Compound & System & Theory & Result \\
\hline
product complex of the gas-phase protolysis Rh(Me-amd)(CO)2 + HBr → RhBr(CO)2 + HMe-amd & singlet; HMe-amd: N,N'-dimethylacetamidine, Me-amd: N,N'-dimethylacetamidinate & ωB97X-D3(BJ) & rhodium–nitrogen distance for the bond that the reaction cleaves 2.09 angstrom; Mayer bond order of the Rh–N bond broken in the reaction 0.37; hydrogen–bromine distance for the bond that the reaction cleaves 2.96 angstrom; Mayer bond order of the H–Br bond broken in the reaction 0.00; rhodium–bromine distance for the bond that the reaction forms 2.46 angstrom; Rh–Br Mayer BO (bond made in the reaction) 0.76 \\
gas-phase silylation Rh(Me-amd)(CO)2 + SiH4 → Rh(SiH3)(CO)2 + HMe-amd & HMe-amd: N,N'-dimethylacetamidine, Me-amd: N,N'-dimethylacetamidinate & ωB97X-D3(BJ) & length of the reacting Rh–N bond in the first reactant 2.07 angstrom; Rh-N Mayer BO (reacting bond, reactant 1) 0.93; Hirshfeld partial charge on the Rh atom of the first reactant 0.22 e; d(H–Si) of the reacting bond in the second reactant 1.48 angstrom; Mayer bond index for the H-Si bond that reacts in the second reactant 0.96 \\